Within LDA, V/N co-substituted rutile TiO2 (1 Ti-site V and 1 O-site N per 8 f.u.) (lowest arrangement found, stress-free, space group Cm, the ideal rutile cell's axes a ≤ b, single domain at 0 K and fixed strain) (remark: the same calculation in r2SCAN+rVV10 missed its lab check; the cell is polar, so this may be a frozen ferroelectric's response; undoped rutile TiO2 comes out much too soft) is found to have an isotropic average of the static dielectric tensor of 135, a total (electronic + ionic) dielectric constant along a of 108, a static ε_r along b of 108 and a static permittivity parallel to the c axis of 190.